We ran DFT (PBEsol) on ordered AlP0.5As0.5 (P-4m2, No. 115) (under +1.8% shear between [100] and [001]) (remark: without LO-TO splitting) and found that its top zone-centre optical mode is 414 cm⁻¹. When Al4N2AsSb (P-42m) is calculated with DFT (PBEsol) (remark: without LO-TO splitting), the top zone-centre optical mode is 677 cm⁻¹.